DFT results

## NaCrSe2 (space group R3m), (11-20) surface, 7.4 Å film
LDA results
magnetization M: 0.75 μB per atom

## Pd3NiCu2 (space group P4/mmm)
LDA results
magnetization M: 0.21 μB per atom

## CoPt3Ni2 (space group C2/m), (100) surface, 19.4 Å film
r2SCAN+rVV10 results
magnetization M: 0.83 μB per atom

## MnFe6Al5 (space group Cmmm)
BLYP results
magnetization M: 0.39 μB per atom

## PdNiAu6 (100) (space group I4/mmm), film thickness 6.0 Å
r²SCAN results
magnetization M: 0.12 μB per atom

## VSiSb (100) (space group P4/nmm), film thickness 3.5 Å
r²SCAN results
magnetization M: 0.66 μB per atom

## VPt3S4Se4 (space group Pm)
r²SCAN results
magnetization M: 0.08 μB per atom

## PuTe (space group Fm-3m), (110) surface, 8.7 Å film
GGA-PBEsol results
magnetization M: 2.98 μB per atom

## NaNiO6I (11-20) (space group P312), film thickness 7.4 Å
HISS results
magnetization M: 0.15 μB per atom

## V2TaNbO8 (010) (space group Immm), film thickness 9.8 Å
SCAN+rVV10 results
magnetization M: 0.33 μB per atom

## VCu2Ni (space group I-4m2)
TM results
magnetization M: 0.31 μB per atom

## TiMnIrGe (110) (space group F-43m), film thickness 4.2 Å
GGA-PBEsol results
remark: doubtful
magnetization M: 0.42 μB per atom

## PdNi4, (110) film, about 8 Å thick ({210} on the underlying cubic axes), with Pt for the outermost Ni
r²SCAN results
magnetization M: 0.64 μB per atom

## FePd4CoPt3 (space group Cm)
GGA-PBEsol results
magnetization M: 0.79 μB per atom

## Mn5Fe3Co4Si4 (space group P-43m)
GGA-PBEsol results
remark: doubtful
magnetization M: 0.94 μB per atom

## MgFe4Rh5 (space group P4/mmm)
LDA results
magnetization M: 1.69 μB per atom